First-principles data

* L12 ZrRh3, monocrystalline, zero surface specularity, mean over crystallographic orientations: PBEsol + a Boltzmann size-effect model (remark: not checked against measurements; its bulk resistivity comes from a calculation that missed its lab check) thin-film resistivity at 295 K and 5 nm thickness 18.7 uOhm cm, thin-film resistivity at 295 K and 10 nm thickness 15.0 uOhm cm, thin-film resistivity at 295 K and 20 nm thickness 13.1 uOhm cm, thin-film resistivity at 295 K and 50 nm thickness 12.0 uOhm cm
* amorphous InGaZnO4, O atom (bonded to 1 In, 1 Ga and 2 Zn; 3.55 Å from the defect) at an O vacancy holding two H (charge +2; as one H on metal and a hydroxyl; the missing O was bonded to 1 In, 1 Ga and 1 Zn; nearest metals Ga at 1.8 Å, In at 2.4 Å, Zn at 2.5 Å, Zn at 3.0 Å and Ga at 3.6 Å): r2SCAN meta-GGA (remark: not checked against measurements; a learned potential made the glass; without the cell's charged background, about 0.2 eV higher per unit of positive charge; with the core hole its sign may differ) O 1s binding energy shift in the initial-state approximation, relative to the O mean in the pristine film 0.73 eV, initial-state oxygen 1s core-electron binding energy minus that of the same atom without the defect 0.13 eV
* amorphous indium zinc oxide with an atomic In:Zn ratio of 1:1, O atom (bonded to 1 In and 3 Zn at 1.88 to 2.34 Å), pristine structure from quench run 2: LAK on r2SCAN geometries (remark: such values missed their lab check; a learned potential made the glass) ¹⁷O quadrupolar coupling constant C_Q -1.64 MHz
* clean Si(100)-p(2×2) with buckled dimers, O atom (in ClMoO2; bonded to Mo, and to Si of the surface) of the adsorbed product of the step MoO2Cl2 → MoO2Cl* + Cl*, 0.85 nm⁻² coverage: r2SCAN ΔSCF on r2SCAN+rVV10 geometries (remark: not checked against measurements; the product may have lower forms; less sure, as electrons probably drifted into a level that the hole pulls down) O 1s core-level shift with respect to Mo-bound O in gaseous MoO2Cl2 -2.54 eV, screening contribution to the O 1s binding energy shift with respect to O bound to Mo in gaseous MoO2Cl2 -1.81 eV
* a-SiO2 terminated by OH at an areal density of 4.1 nm⁻², band of the skeletal bend at Si bonded to C and three O (mixed with the antisymmetric Si-O stretch of O bonded to C and Si; one mode per cell) at the reacting site after the step O-H* + Si(nPr)(OMe)3 → O-Si(nPr)(OMe)2* + MeOH, slab model with a cell area of 1.5 nm²: DFT (PBEsol) (remark: not checked against measurements; one small patch, and a learned potential made the glass; the product may have lower forms) IR intensity per cell with the field normal to the surface 1.5 km/mol
* the aqueous cleavage of the Si-Si bond of Si(SiH3)F2-SiH3 (a cluster model of silicon) by OH⁻, 3 further explicit waters, etchant at 1 mol/L, associative path: r2SCAN-D4/SMD//B3LYP-D4 (remark: this method missed its lab check) G(product complex) − G(separated reactants) at 25 °C -162.3 kJ/mol
* gaseous AuCl3, name: gold trichloride: binary-encounter-Bethe (BEB) theory on Hartree-Fock orbitals with an ωB97M-V threshold (remark: not checked against measurements; Hartree-Fock's electronic state may differ from DFT's) σ_max (total electron-impact ionization) 13.7 Å², electron energy E_max at peak ionization cross section 75 eV
* gas-phase reaction HfMe4 + H2O → HfMe3(OH) + CH4: ωB97M-V//PBE0-D3(BJ) (remark: not checked against measurements; a structure keeps a stray imaginary mode; the reactants first form a complex; the barrier from the reactants' complex may be much higher) Δ‡H (one step, 298 K, from separated reactants) -10.2 kJ/mol, apparent Gibbs free energy barrier of the single step at 298 K and 1 bar, relative to infinitely separated reactants 34 kJ/mol, apparent Gibbs free energy barrier of the single step at 500 K and 1 bar, relative to infinitely separated reactants 62 kJ/mol, apparent Gibbs free energy barrier of the single step at 700 K and 1 bar, relative to infinitely separated reactants 90 kJ/mol
* gaseous HfF2(NH2), name: amidodifluorohafnium: binary-encounter-Bethe (BEB) theory on Hartree-Fock orbitals with an ωB97M-V threshold (remark: not checked against measurements; Hartree-Fock's electronic state may differ from DFT's) total EI cross section (50 eV) 7.28 Å², total EI cross section (70 eV) 8.06 Å², total EI cross section (100 eV) 8.22 Å², total EI cross section (200 eV) 7.06 Å², total EI cross section (500 eV) 4.45 Å², total EI cross section (1000 eV) 2.78 Å²
* anatase TiO2 with 2 Sc for Ti and 2 interstitial Li in 8 formula units, lowest arrangement found, stress-free, space group C2/m, the ideal anatase cell's axes a ≤ b, single domain at 0 K and fixed strain: DFT-LDA (remark: the same calculation in r2SCAN+rVV10 missed its lab check; functionals give different space groups) average total (electronic + ionic) dielectric constant 60.4, static dielectric constant along a 40.2, static permittivity εb 120, static permittivity parallel to the c axis 21.2
* bare TiN(100), HfI4 adsorbed, 1.16 nm² cell: RPBE//r2SCAN+rVV10 (remark: not checked against measurements) molecular E_ads, negative for exothermic adsorption -1.33 eV
* the first transition state in the aqueous cleavage of the Si-N bond of Si(NHSiH3)2(OH)-NHSiH3 (a cluster model of silicon nitride) by two HF, 3 further explicit waters, etchant at 1 mol/L, its parts already together, associative path; at this point: Si-F forms and H transfer: B3LYP-D4/C-PCM distance between the central Si and the leaving N 1.843 Å, imaginary-mode frequency νi (magnitude) 44 1/cm, silicon–fluorine separation along the forming bond 2.508 Å, bond angle between the attacking and departing groups 76 °
* ring-opening reaction of cyclo[C(CHC)CCCHCH]* to adsorbed CCHCHC(C)CHC over Ir(111): optB88-vdW//rev-vdW-DF2 (remark: the same calculation in rev-vdW-DF2 missed its lab check; the saddle has no imaginary mode on a rigid slab; DFT didn't follow the whole path) activation energy (Ea) relative to the adsorbed reactant state 0.26 eV
* bare (10-10) face of hexagonal wurtzite ZnO, ligand transfer O* + COF2 → O-COF* + F*, which hands F to a top Zn atom (originally bonded to 3 O), in-plane supercell area: 1.34 nm2: r2SCAN+rVV10 (remark: not checked against measurements) Ea from the adsorbed state 0.14 eV, transition-state energy relative to the separated reactants -1.35 eV, reverse barrier 1.05 eV
* the gas-phase dissociative ionization e⁻ + GaF3(NHMe2) → GaF2(NHMe2)⁺ + F + 2 e⁻: r2SCAN-D4//ωB97X-D3(BJ) (remark: not checked against measurements) thermochemical onset at 0 K 12.50 eV
* gaseous InMe(NMe2)2, name: bis(dimethylamido)(methyl)indium: ωB97X-D3(BJ) center-to-ligand In-C separation 2.133 Å, center-to-ligand In-N separation 2.016 Å, min ∠C-In-N 120 °, max. bond angle C-In-N 121 °, ∠N–In–N 118 °